rock-salt titanium carbide (Fm-3m, no. 225), at 5 GPa by DFT-PBEsol -> density of states within about 0.2 eV of the Fermi energy 0.148 states/eV per atom, Drude ħω_p (rms average over x, y and z) 3.596 eV, ⟨ρλ⟩ (orientational average) 23.80 10⁻¹⁶ Ω m²
ZrPtSi2 (Pmn2_1, no. 31) by DFT (LDA) -> density of states within about 0.2 eV of the Fermi energy 0.280 states/eV per atom
Li2ScTa (Pmm2), -0.75% uniaxial strain along [100] by vdW-DF2 (remark: doubtful: the average over energy may be far from the value at the Fermi level itself, and can even change the other way) -> density of states within about 0.2 eV of the Fermi energy 0.914 states/eV per atom
SrSi2 (strontium disilicide) (P-3m1, no. 164) by RPBE -> density of states within about 0.2 eV of the Fermi energy 0.193 states/eV per atom, ⟨vF⟩ 6.040 10⁵ m/s